With HSE, we obtain for rhombohedral Pb₅S₄Te (R3̄m) ((112̄0)-plane biaxial strain: +2%, cell clamped out of plane) a calculated minimum vertical band gap of 1.026 eV, a ΔE vs. the undeformed cell of 8.305 meV per atom and an avg. in-plane stress (+ = tension) of 2.264 GPa.